Al(N(CH3)2)2(acac) adsorbed on Al-terminated RuAl(100), acac: acetylacetonate / detailed balance with unit sticking on RPBE//rev-vdW-DF2 (remark: the same calculation in rev-vdW-DF2 missed its lab check on binding energies) / log10 k$_{des}$(200 °C) in s⁻¹: 10.1 / log10 k$_{des}$(300 °C) in s⁻¹: 12.1 / log10 k$_{des}$(400 °C) in s⁻¹: 13.5
CH$_3$C(CH$_3$)C(CH$_3$)CH$_3$ adsorbed at the Ru/Si-terminated (110) face of CsCl-type RuSi / detailed balance with unit sticking on optB88-vdW//rev-vdW-DF2 (remark: the same calculation in rev-vdW-DF2 missed its lab check on binding energies) / log10 k$_{des}$(200 °C) in s⁻¹: 11.2 / log10 k$_{des}$(300 °C) in s⁻¹: 12.5 / log10 k$_{des}$(400 °C) in s⁻¹: 13.4
CH$_3$I adsorbate on Mo(111) / detailed balance with unit sticking on r2SCAN+rVV10//rev-vdW-DF2 (remark: the same calculation in rev-vdW-DF2 missed its lab check on binding energies) / log10 k$_{des}$(200 °C) in s⁻¹: 1.3 / log10 k$_{des}$(300 °C) in s⁻¹: 3.6 / log10 k$_{des}$(400 °C) in s⁻¹: 5.2
SiI$_3$N(CH$_3$)$_2$/C49-TiSi$_2$(021) (Si-terminated, a < c < b) / detailed balance with unit sticking on r2SCAN+rVV10//rev-vdW-DF2 (remark: the same calculation in rev-vdW-DF2 missed its lab check on binding energies; some starts fell apart, so it may be short-lived) / log10 k$_{des}$(200 °C) in s⁻¹: 10.9 / log10 k$_{des}$(300 °C) in s⁻¹: 12.2 / log10 k$_{des}$(400 °C) in s⁻¹: 13.1